Simulation summary

| crystal | symmetry | system | method | remark | result |
|---|---|---|---|---|---|
| monoclinic silver nickel cobalt oxide (AgNiCoO4) | P21/m, no. 11 | - | r²SCAN | - | enthalpy of formation -0.95 eV per atom |
| tetragonal titanium tantalum vanadium oxide (TiTaVO6) | I41md, no. 109 | temperature: 300 | r²SCAN+U | - | Γ_4ph/Γ_total of heat-carrying phonons at 300 K (r2SCAN+U, BTE) 20.0 %; MFP above which phonons contribute half of κL at 300 K from the Boltzmann transport equation with r²SCAN+U 32.5 nm |
| trigonal WBSe2S | P3m1, no. 156 | carriers: holes | PBEsol, with HSE06's band energies | - | hole mobility along the highest-mobility axis (full matrix elements) 560 cm²/Vs; basal-plane hole mobility 560 cm²/Vs; c-axis hole mobility (tetragonal, trigonal or hexagonal crystal) 290 cm²/Vs; μ(m*_DOS/m0)^(3/2) for holes 210 cm²/Vs; hole momentum relaxation time 160 fs; magnitude of the Seebeck coefficient at a hole concentration of 10¹⁸ cm⁻³ in that model 360 μV K⁻¹ |
| monoclinic Y9HgTaWMo4O32 | P2, no. 3 | - | GGA-PBEsol | - | net magnetization 0.00 μ_B/atom |
| Sr4Ni3H12 | Im-3m | - | r²SCAN | the magnetic order is undecided | maximum local magnetic moment 0.25 Bohr magnetons; μ_0M_s 0.00 T; magnitude of the spin polarisation P at the Fermi energy 1 %; magnetic energy difference ΔE = E_other − EFM (lowest-energy other order) 2 meV per magnetic atom |
| monoclinic CdZnInOF5 | Pc, no. 7 | - | r²SCAN+rVV10 | - | net magnetization 0.00 μ_B/atom |
| monoclinic SrMg3Al2Si2O10F2 | C2, no. 5 | - | HSE06 | - | volume per atom 11.7 A^3/atom |
| CaMn2Nb3O9 | P3c1 | (0001) surface | r²SCAN | - | specific surface energy 0.93 J/m^2 |